Simulation summary

Q: What does r2SCAN+D3(BJ) give for a 2D sheet of zirconium monotelluride (ZrTe) (P4/nmm, No. 129) (1 monolayer)?
A: The mean NN distance is 2.954 Å, the vertical distance between the top and bottom atoms is 4.305 Å and the a is 3.774 Å.

Q: What does r2SCAN meta-GGA give for the (010) surface of TiRuSi (Pnma, No. 62) (7.9 Å thin film)?
A: The electronic DOS in a window of about ±0.2 eV centered on the Fermi energy is 0.707 states/eV per atom.

Task: estimate the HSE06 hybrid DFT result for a neutral vacancy on the Ca sublattice in Ca2BiO4 (Fd-3m, No. 227) (supercell of 56 atoms).
Answer: electronic DOS in a window of about ±0.4 eV centered on the Fermi energy 0.234 states/eV per atom

Task: estimate the HSE06 hybrid DFT result for the (110) surface of ThSi2-type YSi2 (I41/amd) (8.3 Å film).
Answer: calculated Eg 0.00 eV
In the lab, bulk YSi2 (phase not stated) shows a band gap of 0 eV (metallic, no gap).

Q: What does r2SCAN meta-GGA give for the (10-10) surface of Ca3Pd2In3Ge (P-62m, No. 189) (13.1 Å thin film)?
A: The electronic DOS in a window of about ±0.2 eV centered on the Fermi energy is 0.352 states/eV per atom.

Task: estimate the BLYP result for a neutral O interstitial in BaIr2O6 (P-31m) (27-atom cell, from the pure elements) (remark: doubtful: it includes the strain energy of another functional's geometry).
Answer: E_form 1.16 eV

Q: What does DFT (PBEsol) give for ZnCrPO5 (P-1, No. 2)?
A: The maximum atom-resolved spin moment is 2.362 Bohr magnetons.

Task: estimate the r2SCAN meta-GGA result for the (100) surface of Na4InBr5 (I4/m, No. 87) (14.4 Å thin film).
Answer: surface energy 0.18 J/m²

Q: What does HSE06 hybrid DFT give for the (010) surface of In4AlAs3Sb2 (Cm) (8.7 Å film)?
A: The calculated lowest direct bandgap is 1.536 eV.

Task: estimate the DFT (PBEsol) result for the (010) surface of Sr2Cu (Pnma, No. 62) (8.6 Å thin film).
Answer: work function 2.75 eV

Task: estimate the DFT-LDA result for a 2D sheet of hafnium tungstate (HfW2O8) (P-3m1, No. 164) (3 ML).
Answer: ionization energy 8.94 eV

Task: estimate the DFT (PBEsol) result for a neutral Y vacancy in Y4FeGa12 (Im-3m) (34-atom cell).
Answer: DOS spin polarization near EF -13.16 % and maximum atom-resolved spin moment 1.313 Bohr magnetons

Task: estimate the DFT (PBEsol) result for the (11-20) surface of ZnInAsSe (R3m, No. 160) (12.5 Å thin film).
Answer: electron affinity χ 4.21 eV

Task: estimate the SG4 result for Ti6MoW3Rh2 (I4mm, No. 107).
Answer: atomic volume 15.1 Å3/atom

Task: estimate the SevenNet-0 (machine-learned potential) result for AgIn12Bi6 (R-3, No. 148) (remark: doubtful: it relaxed to a cell whose proportions differ from the given one's by over 8%).
Answer: bulk elastic modulus 33 GPa

Task: estimate the PBEsol+D3 result for a sheet of BiSbTe3.
Answer: hole eff. mass (directional harmonic avg.) 0.395 m₀